HCl/hydroxylated β-Ga$_2$O$_3$(010) (HCl coverage 0.7 nm⁻², initial terminal OH 5.8 nm⁻², initial bridging OH 5.8 nm⁻²), 1.37 nm^2 surface supercell by r²SCAN+rVV10 (remark: from a provisional projection) → mean ICOHP of the intact Ga–O back bonds before modification, for surface Ga bonded to 1 Cl of the added atoms -4.88 eV, ICOHP_avg,after of retained Ga–O back bonds for surface Ga coordinated by 1 added Cl -4.87 eV
TiN (titanium mononitride) (Fm$\bar{3}$m), open-type step running in the [11$\bar{2}$] direction on the (111) facet with nitrogen termination, unreconstructed, one layer high, from the vicinal (153) surface with terraces 4.5 Å wide, second lowest-energy edge termination in PBEsol at midway chemical potentials, whose least coordinated atom is N with 2 neighbours, stoichiometric by LDA on rescaled PBEsol geometries (remark: such dipoles came out smaller than the few measured ones) → electric dipole moment of one repeat length of step (positive for work function change ΔΦ < 0) 0.764 D
Pd$_2$Si (palladium silicide) (P$\bar{6}$2m), suspended (0001)-oriented film, 0.55 nm in thickness,, 3 atomic planes, Pd/Si termination top and bottom, bulk-truncated distance to the next Pd/Si layer 1.75 Å, 300 K, I ∥ [11$\bar{2}$0], site-projected within atomic spheres by r2SCAN → proportion of the total ballistic conductance G$_{bal}$ on the Pd and Si atoms of plane 1 from the top 34.2 %, proportion of the total ballistic conductance G$_{bal}$ on the Pd and Si atoms of plane 2 from the top 31.6 %
NO/Si$_{0.5}$Ge$_{0.5}$(100)-p(2×2), bare surface, buckled dimers, coverage 0.82 per nm², reacted: split into N (on Ge and Si) and O (on Ge and Si), 1 N-O bond opened by RPBE-D3//r²SCAN+rVV10 (remark: the same calculation in r2SCAN+rVV10 missed its lab check; one random arrangement of the alloy; other products may be lower) → adsorption energy with surface reaction, referenced to the gas-phase molecule (exothermic negative) -3.39 eV